DFT results

Calculations on the reaction La* + 3 F* + 3 C2H6(g) → La vacancy + La(C2H5)3(g) + 3 HF(g) at a top La atom (originally bonded to 9 F) on LaF₃(0001) slab (periodic surface cell, 1.33 nm² in area) with rev-vdW-DF2//r2SCAN+rVV10 (remark: r2SCAN+rVV10 missed its lab check on which materials etch) yield an overall energy of reaction per atom etched of 13.58 eV.
With r2SCAN+rVV10, we obtain for a 5-layer stack of WS2 in AbA CaC AbA BcB CbC stacking (stacking listed bottom to top, anions in uppercase) (remark: not checked against measurements) an interlayer binding energy per unit area per interface of 22.42 meV Å⁻², a potential step (top vacuum minus bottom vacuum) of -56.2 mV and a P_2D (out of plane, positive upward) of -0.498 pC/m.
With rev-vdW-DF2, we obtain for atomic C adsorbed on Al-terminated θ-CuAl2(001) precovered with 10.9 O per nm² (1.46 nm² cell) (remark: the surface itself rearranges; the layer rearranges into a higher form than its reference, and a lower one may exist; the layer has a lower arrangement that the search missed; may include a further rebuilding of the surface) a sum of net atomic Bader charges over the adsorbate of -2.49 e, an adsorption-induced work function change of -0.11 eV and a highest adsorbate normal-mode frequency (harmonic approximation) of 788 cm⁻¹.
With PBE0-D3(BJ)/SMD//B3LYP-D4 with no outer waters, we obtain for the aqueous conversion of [Fe(C2H8N2)(OH)(H2O)3]²⁺ (octahedral, sextet, ligand bound by 2 amine N) to [Fe(C2H9N2)(OH)2(H2O)3]²⁺ (octahedral, sextet, ligand bound by 1 amine N, protonated at amine N) (balanced by liquid water; ligand, in any protonation state: ethylenediamine) (remark: not checked against measurements) a Gibbs energy change under standard-state conditions at 25 °C of 18.8 kJ mol⁻¹.
With ωB97M-V//ωB97X-D3(BJ), we obtain for the gas-phase dissociation GaH3(NCMe)⁺ → GaH3 + MeCN⁺ (NCMe: acetonitrile) (remark: not checked against measurements) a ΔE of dissociation at 0 K of 3.75 eV.
With r2SCAN+rVV10, we obtain for a t-HfO₂ (100) slab in vacuum (P42/nmc, 8 cation layers) (5 adsorbed H₂O per face per 37 Å² surface unit cell, indices based on a 3.6 × 3.6 × 5.2 Å unit cell) (remark: not checked against measurements; it may have no barrier to the lower form; only metastable) an average charge from Bader analysis for surface H₂O not attached to any cation of 0.00 e.
With LAK with a full core hole on r2SCAN geometries, we obtain for an O atom (neighbours Ga at 1.88 Å (which has 4 O), Zn at 2.17 Å (4 O), In at 2.20 Å (6 O), In at 2.23 Å (5 O); 2.69 Å from the defect) at an O vacancy (charge +2; the missing O was bonded to 3 In and 1 Ga; nearest metals Ga at 2.1 Å, In at 2.5 Å, In at 2.5 Å, In at 2.7 Å and In at 3.3 Å) in a-In–Ga–Zn–O with cation ratio In:Ga:Zn = 3:1:1 (convolved with a 1 eV broadening function, energies calibrated on the observed peak of ZnO) (remark: not checked against measurements; a learned potential made the glass) an oxygen K-edge photoabsorption cross section at peak 1 of 3 of 1.00 Mb, a X-ray absorption cross-section σ at the 2nd of 3 O K-edge peaks of 0.76 Mb and an O K-edge XANES peak cross-section (peak 3 of 3) of 0.38 Mb.
With r2SCAN+rVV10 on rescaled rev-vdW-DF2 geometries, we obtain for boron ingress at the (0001) face of ruthenium (starting at the energetically preferred surface site and ending at the preferred site in the first 2.15 Å below the surface, 1.7 B atoms/nm²) (remark: not checked against measurements) an overall classical barrier height (ZPE excluded) of 1.92 eV.
Calculations on Ga in place of one Al atom 2.1 Å below the Al/Co-terminated CoAl(110) surface with BEEF-vdW on rescaled rev-vdW-DF2 geometries (remark: the same calculation in rev-vdW-DF2 missed its lab check on pure metals; run without spin, though it may be magnetic) yield a substitution energy E_sub with GaH₃ gas minus 3/2 H₂ as the Ga reservoir and solid Al as the Al reservoir of -0.70 eV and an energy change on moving the impurity to this site from an equivalent site 4.1 Å below the surface of -0.05 eV.
Calculations on the gas-phase ion-pair formation e⁻ + YOCl → YCl⁺ + O⁻ + e⁻ with CCSD(T)//ωB97X-D3(BJ) (remark: not checked against measurements) yield a thermodynamic energy threshold E_thr at 0 K of 11.76 eV.
Calculations on the gas-phase reaction HfCpCl3 + Si(OCH3)(OSiH3)3 → Hf(CH3O)Cl3 + Si(OSiH3)3(cyclo[CHCHCHCHCH]) (second reactant: a molecular model of a methoxy group; surface modeled: silica) with ωB97M-V//ωB97X-D3(BJ) (remark: not checked against measurements) yield an enthalpy of reaction at 298 K of 101.5 kJ mol⁻¹, a reaction Gibbs free energy (T = 100 °C, p = 1 bar) of 106.5 kJ mol⁻¹, a reaction Gibbs free energy (T = 200 °C, p = 1 bar) of 107.6 kJ mol⁻¹, a reaction Gibbs free energy (T = 300 °C, p = 1 bar) of 108.6 kJ mol⁻¹ and a reaction Gibbs free energy (T = 400 °C, p = 1 bar) of 109.6 kJ mol⁻¹.
Calculations on the band of the antisymmetric Si-C stretch of CH3 bonded to Si (mixed with the rock of CH3 bonded to Si; 2 modes per cell) at the reacting site after the step N-H* + SiMe3(NMe2) → N-SiMe3* + HNMe2 on Si(100)-(2×1), with one NH2 and one H on each dimer, and every NH2 on the same side of the row (1.2 nm² cell) with rev-vdW-DF2 (remark: the product may have lower forms) yield an intensity-weighted average harmonic wavenumber of 673 cm⁻¹.